| Compound | Symmetry | Case | Theory | Remark | Result |
|---|---|---|---|---|---|
| monoclinic HfO2 | P21/c | Ru on Hf's site, net spin 1 μB at charge -3 and 0 μB at charge -4, in a metastable form at charge -3 | r²SCAN | one charge is never the lowest (negative U) | mass-weighted displacement ΔQ between charge states -3 and -4 9.19 amu^½ Å; maximum displacement of any atom between the q = -3 and q = -4 geometries 0.93 angstrom |
| diamond cubic silicon | - | In_Si-Au_Si complex, total spin moment of 1 μB in the -1 charge state and 0 μB in the -2 charge state | HISS | - | mass-weighted displacement ΔQ between charge states -1 and -2 2.41 amu^½ Å; maximum displacement of any atom between the q = -1 and q = -2 geometries 0.12 angstrom |
| 4H-silicon carbide | - | Os_Si defect, Si_k site, net magnetic moment 2 μB when the charge is +2 and 1 μB when it is +1 | HISS | - | mass-weighted displacement ΔQ between charge states +2 and +1 0.56 amu^½ Å; maximum displacement of any atom between the q = +2 and q = +1 geometries 0.04 angstrom |
| alpha-quartz SiO2 | P3221 | Nb on Si's site, net spin 2 μB at charge -1 and 1 μB at charge -2 | r²SCAN | - | mass-weighted displacement ΔQ between charge states -1 and -2 10.54 amu^½ Å; maximum displacement of any atom between the q = -1 and q = -2 geometries 1.41 angstrom |
| beta-Ga2O3 | C2/m | Mg on Ga's site, on the Ga site with 6 O neighbours at a mean 2.00 Å, net spin 2 μB at charge +1 and 1 μB at charge 0, in a metastable form at charge 0 | DD-r2SCAN | - | mass-weighted displacement ΔQ between charge states +1 and 0 2.75 amu^½ Å; maximum displacement of any atom between the q = +1 and q = 0 geometries 0.21 angstrom |
| hexagonal gallium nitride | - | N_Ga defect, spin-polarized, total moment 0 μB at charge state 0 and 1 μB at charge state -1, not the lowest-energy structure but a metastable one at charge state 0 | r²SCAN | - | mass-weighted displacement ΔQ between charge states 0 and -1 2.40 amu^½ Å; maximum displacement of any atom between the q = 0 and q = -1 geometries 0.36 angstrom |
| β-silicon nitride | - | Se_N defect, 3-fold Si-coordinated N site, mean distance 1.73 Å, total magnetic moment 0 μB for q = +1 and 1 μB for q = 0, metastable configuration for q = +1 | HISS | one charge is never the lowest (negative U) | mass-weighted displacement ΔQ between charge states +1 and 0 4.82 amu^½ Å; maximum displacement of any atom between the q = +1 and q = 0 geometries 0.77 angstrom |
| germanium-I | - | Cr_Ge defect, total spin moment of 3 μB in the -1 charge state and 4 μB in the -2 charge state | DD-r2SCAN | one charge would lose its carrier to a band; this level is far from its measurements | mass-weighted displacement ΔQ between charge states -1 and -2 2.96 amu^½ Å; maximum displacement of any atom between the q = -1 and q = -2 geometries 0.15 angstrom |
| alpha-alumina | - | O_i defect, total spin moment of 2 μB in the +2 charge state and 1 μB in the +1 charge state | r²SCAN | the same atoms are lower as another defect; the spin is unsure; one charge would lose its carrier to a band | mass-weighted displacement ΔQ between charge states +2 and +1 1.20 amu^½ Å; maximum displacement of any atom between the q = +2 and q = +1 geometries 0.16 angstrom |
| monoclinic IGZO (InGaZnO4) | P2/m, No. 10 | N_O defect, cation-ordered structure, O site coordinated by 3 In + 1 Zn (mean distance 2.12 Å), total magnetic moment 0 μB for q = +5 and 1 μB for q = +4 | HSE | it has rearranged away from the named sites; an unsure charge correction | mass-weighted displacement ΔQ between charge states +5 and +4 3.57 amu^½ Å; maximum displacement of any atom between the q = +5 and q = +4 geometries 0.16 angstrom |
| zinc-blende Si0.5Ge0.5 | - | Cr_Si defect, atomically ordered alloy, net magnetization 2 μB/cell (q = 0), 3 μB/cell (q = -1) | HSE | may be a broken-symmetry spin state | mass-weighted displacement ΔQ between charge states 0 and -1 2.91 amu^½ Å; maximum displacement of any atom between the q = 0 and q = -1 geometries 0.17 angstrom |
| wurtzite aluminum nitride | - | v_N defect, total spin moment of 1 μB in the +2 charge state and 0 μB in the +1 charge state | HISS | - | mass-weighted displacement ΔQ between charge states +2 and +1 2.79 amu^½ Å; maximum displacement of any atom between the q = +2 and q = +1 geometries 0.43 angstrom |
| monoclinic ZrO2 | P21/c | vacancy of O, on the O site with 4 Zr neighbours at a mean 2.21 Å, net spin 0 μB at charge 0 and 1 μB at charge -1 | r²SCAN | - | mass-weighted displacement ΔQ between charge states 0 and -1 1.42 amu^½ Å; maximum displacement of any atom between the q = 0 and q = -1 geometries 0.09 angstrom |